DFT results

crystal; symmetry; case; experiment; theory; remark; result
GaAlNAs; R3m, #160; (112̄0) facet, 7.1 Å thick; -; r²SCAN+D3(BJ); doubtful: it includes the strain energy of another functional's geometry; γ_surf 0.47 J/m^2
antifluorite K₂O; Fm3̄m, #225; (1 1 0) facet, 9.0 Å thick; -; PBE+D3(BJ); -; calculated energy band gap 1.11 eV
2H-WS₂; P6₃/mmc, #194; 2D form, 3-layer stack; WS2 (P63/mmc): optical gap 2.11 eV (monolayer, A exciton energy, spectroscopic ellipsometry); r²SCAN+D3(BJ); -; calculated energy band gap 1.38 eV
CoNiSi₂; Pmm2, #25; (1 1 0) facet, 6.6 Å thick; -; PBE; -; "density of electronic states g(E) within roughly 0.2 eV on either side of the Fermi level 0.593 states/eV per atom; electron spin polarization in an energy window around EF -3.05 %"
hexagonal Na₃Bi; P6₃/mmc, #194; (0001) facet, 9.6 Å thick; -; PET-OMAD-S (machine-learned potential); -; γ_surf 0.25 J/m^2
HfRhSi; P6̄2m, #189; -; -; PBEsol; -; "mass density 11.13 g cm⁻³; mean nearest-neighbour distance 2.556 Å; lattice parameter along the a axis 6.428 Å; cell parameter along the c axis 3.870 Å; Si–neighbour distance averaged over the 9 closest atoms 2.619 Å"
CrOCl; Pmmn; sheet, 2 layers; -; r²SCAN+rVV10; -; CBM depth below vacuum 4.95 eV
Mg₄SSe₃; P6̄m2, #187; (112̄0) facet, 4.5 Å thick; -; r²SCAN; -; CBM depth below vacuum 2.90 eV
PbSb2Te4; -; sheet; -; r²SCAN; -; effective mass of electrons 0.11 m₀
Li₄SrN₂; I4₁/amd, #141; -; -; MACE-MPA-0+D3(BJ) (machine-learned potential); without LO-TO splitting; highest-frequency Γ mode without LO–TO splitting 765 cm-1
Hf3Cu4Ge2; P-62m; -; -; LAK; -; density of electronic states g(E) within roughly 0.4 eV on either side of the Fermi level 0.281 states/eV per atom
Mg₂Cd₂HgSe₅; C2, #5; -; -; r²SCAN; -; effective mass of electrons 0.15 m₀
WTiC₂; R3̄m, #166; (112̄0) facet, 9.1 Å thick; -; r²SCAN; -; density of electronic states g(E) within roughly 0.2 eV on either side of the Fermi level 0.327 states/eV per atom
TaInSe₂; P6̄m2, #187; (112̄0) facet, 10.2 Å thick; -; PBEsol; -; calculated energy band gap 0.00 eV
HfTaNbC₃; Imm2, #44; -; -; r²SCAN; doubtful: it includes the strain energy of another functional's geometry; ΔEf -0.89 eV atom⁻¹
alpha-Li₂O; -; (1 1 1) facet, 7.9 Å thick; -; PBEsol; -; CBM depth below vacuum 0.93 eV
HfTiS₄; P3m1, #156; vanadium atom occupying a Ti lattice site, sublattice concentration 1/4; -; PBE0; doubtful: the k-mesh, or the interpolation on it, may be too coarse; "calculated max. energy gap near EF 0.715 eV; calculated gap between the highest occupied and lowest unoccupied levels 0.715 eV"
Mg₃Zn₂O₅; R3̄m, #166; Cu atom occupying a Mg lattice site (site 2 of 2), sublattice concentration 1/12; -; PBE; -; energy of substitution 4.89 eV
MgCdZnO₃; Cm, #8; -; -; r²SCAN; -; effective mass of electrons 0.24 m₀
InGaAlAs₃; P3m1, #156; (112̄0) facet, 6.3 Å thick; -; HSE06; -; E_vac − E_VBM 5.53 eV
Mo₂N; R3̄m, #166; (112̄0) facet, 5.8 Å thick; -; PBEsol; -; density of electronic states g(E) within roughly 0.2 eV on either side of the Fermi level 0.728 states/eV per atom
Co; -; (110) slab, about 9 Å thick, with copper in place of the outermost cobalt; -; PBEsol; -; "density of electronic states g(E) within roughly 0.2 eV on either side of the Fermi level 1.073 states/eV per atom; electron spin polarization in an energy window around EF -68.99 %; maximum spin magnetic moment on a single atom 1.617 μ_B"
CoAg; P6̄m2, #187; (112̄0) facet, 9.3 Å thick; -; PBEsol; -; "mean nearest-neighbour distance 2.448 Å; distance between the top and bottom atomic planes of the slab 8.496 Å; smallest interatomic separation 2.213 Å"
Pt2Al3; P-3m1; -; -; PBEsol; -; density of electronic states g(E) within roughly 0.2 eV on either side of the Fermi level 0.173 states/eV per atom